Computed values

Task: estimate the optPBE-vdW result for the (100) surface of K2NaScF6 (I4/m) (11.9 Å film) (remark: doubtful: it includes the strain energy of another functional's geometry).
Answer: surface energy 0.74 J/m²

Q: What does HSEsol give for Hf3ZrNi4Ga2Sb2 (No. 5)?
A: The theoretical E_gap is 0.59 eV.

Task: estimate the HISS result for a (101)-oriented slab of SrRuGa (~8 Å thick, indexed on the ordered crystal's axes).
Answer: theoretical E_gap 0.00 eV

Q: What does LDA give for the (101) surface of Co2Cu2Al (I4/mmm) (8.2 Å film)?
A: The theoretical E_gap is 0.00 eV.